Calculated properties

Within PBEsol on r²SCAN geometries, Nb substituting for Ir in amorphous Ir₄₅Ta₅₅ (average over sites) (remark: not checked against measurements; a learned potential made the glass; some hops end in hardly any well; only 1 site gave a value; sites were chosen for an easy hop of the host's atom) is found to have a migration energy for exchange with a neighbouring Ir vacancy of 0.18 eV.